When HfZrS3Se (Pm) is calculated with GLLB-SC (remark: doubtful), the CBM effective mass is 0.62 m_0.